DFT results

formula & symmetry & method & result \\
\hline
KGdCdTe₃ & #63 & r²SCAN+rVV10 & unsigned on-site spin magnetic moment (Gd, w/ SOC) 7.00 μ_B \\
V5Cr4Mn & P4/mmm & r²SCAN & C_abs/V of a small sphere in water (400–700 nm) 6.8 μm²/μm³; C_abs/V of a small sphere in water (700–1350 nm) 6.2 μm²/μm³ \\
YAgS₂ & #109 & r²SCAN+SOC & r2SCAN band gap with spin-orbit coupling 1.29 eV \\
C₃₂H₂₄N₂O₂ & #2 & r²SCAN+rVV10 & Bader volume averaged over C sites 10.1 Å^3; Bader volume averaged over H sites 6.4 Å^3; Bader volume averaged over O sites 13.4 Å^3; Bader volume averaged over N sites 14.9 Å^3 \\
calcium silicon nitride & #33 & r²SCAN & incompressibility 143 GPa \\
Sr3LaV2O8 & Amm2 & r²SCAN+U & density of states effective mass for electrons 8.3 m_0; Nc at room temperature 6e+20 per cm³; splitting between the lowest CB and the next like-spin CB 0.00 eV; mh 3.1 m_0; m*_DOS,h 5.9 m_0; valence band effective density of states Nv at room temperature 3.6e+20 per cm³ \\
VNi4Pt4 & P1 & r²SCAN & Ni–Pt nearest-neighbor distance 2.54 angstrom; V–Pt nearest-neighbor distance 2.58 angstrom \\
CuAsO₄ & #15 & r²SCAN & splitting of the top two valence bands 0.00 eV \\
Y₂Ru₂Zn & #71 & r²SCAN & net magnetic moment μ 0.1 μB/atom \\
ScCrRh₄Ga₂ & #123 & r²SCAN & maximum sphere-projected spin moment 2.95 μ_B \\
NiTiWO6 & P-31c & r²SCAN+U & average volume per atom 11 A^3/atom \\
AgBF4 & Pnma & HSE06 & computed smallest direct band-gap energy Eg,dir 5.36 eV; computed band-gap energy (incl. SOC) 5.23 eV; computed minimum direct band gap with spin-orbit coupling 5.23 eV \\
fluorapatite (calcium fluoride phosphate) & - & r²SCAN & density of states effective mass for electrons 0.54 m_0; Nc at room temperature 1e+19 per cm³; energy separation to the next conduction band 0.54 eV; mh 11 m_0; m*_DOS,h 12 m_0; valence band effective density of states Nv at room temperature 1e+21 per cm³ \\
Ta₄Pt₂C & #227 & r²SCAN & EFG Vzz (C) 0.20 ×10²¹ V/m²; electric field gradient asymmetry η at the carbon nucleus 0.00 \\
Hf₃C₂P & #194 & r²SCAN & mean imaginary dielectric constant ε₂ due to interband transitions at wavelengths of 800 to 2500 nm 8.1 \\
LaScGeO₅ & #15 & r²SCAN & mean Bader effective charge QB of La 2.22 e; mean Bader effective charge QB of Sc 2.13 e; mean Bader effective charge QB of Ge 2.43 e; mean Bader effective charge QB of O -1.35 e \\